r2SCAN+rVV10 shifted to the HSE06 gap run on monoclinic K2Cr2UTe6 (C2/m, No. 12) finished: index of refraction at 589 nm for light polarized perpendicular to the ab-plane = 2.68, b-axis refractive index at 589 nm = 3.33, refractive index n along [100] at λ = 589 nm = 3.44
r2SCAN+U shifted to the HSE06 gap run on monoclinic Ag5Cr2F12 (C2/m, No. 12) finished: index of refraction n for 589 nm light = 1.81
r2SCAN+rVV10 shifted to the HSE06 gap run on triclinic Rb2IBr8 (P-1, No. 2) finished: index of refraction n for 589 nm light = 2.11
r2SCAN+rVV10 shifted to the HSE06 gap run on monoclinic GeNTe (C2/m, No. 12) finished: index of refraction n for 589 nm light = 2.45
r2SCAN+rVV10 shifted to the HSE06 gap run on monoclinic Cu(SO4)2 (C2/m, No. 12) finished: index of refraction n for 589 nm light = 2.22
r2SCAN+rVV10 shifted to the HSE06 gap run on monoclinic Tl3La2NpSe6 (C2/m, No. 12) finished: refractive index n along [100] at λ = 589 nm = 3.26
r2SCAN+U+rVV10 shifted to the HSE06 gap run on monoclinic GaTiI4 (C2/m, No. 12) finished: index of refraction n for 589 nm light = 1.97
r2SCAN shifted to the HSE06 gap run on monoclinic RhAs2O6 (C2/m, No. 12) finished: real part of the refractive index at 589 nm with the electric field 17° off the a axis = 2.21, n (λ = 589 nm, E at 22° to c) = 2.32
r2SCAN+rVV10 shifted to the HSE06 gap run on tetragonal RbI2 (I4/mmm, No. 139) finished: ordinary-ray index of refraction at a wavelength of 589 nm = 1.81, refractive index n_c at 589 nm = 7.42
r2SCAN shifted to the HSE06 gap run on monoclinic NaAlF5 (C2/c, No. 15) finished: index of refraction n for 589 nm light = 0.50
r2SCAN shifted to the HSE06 gap run on Mg3CrN3 (P63/mmc) finished: index of refraction n for 589 nm light = 3.31
r2SCAN shifted to the HSE06 gap run on tetragonal LaFeAsO (P4/nmm, No. 129) finished: ordinary-ray index of refraction at a wavelength of 589 nm = 4.73, refractive index n_c at 589 nm = 3.10
r2SCAN+U shifted to the HSE06 gap run on orthorhombic CaMn2O4 (Cmcm, No. 63) finished: index of refraction n for 589 nm light = 2.01, direct contribution to the absorption coefficient at 589 nm = 6.8 per μm; vs experiment: CaMn2O4 (marokite, Pbcm): refractive index = 2.42 (at 589 nm, middle principal value, approximate)
r2SCAN shifted to the HSE06 gap run on monoclinic CsHgCdF6 (C2/m, No. 12) finished: index of refraction n for 589 nm light = 1.88
r2SCAN+rVV10 shifted to the HSE06 gap run on orthorhombic Zr2AtBr5 (Amm2, No. 38) finished: index of refraction n for 589 nm light = 1.72
r2SCAN+rVV10 shifted to the HSE06 gap run on triclinic C12H14FeN4O6 (P-1, No. 2) finished: index of refraction n for 589 nm light = 1.64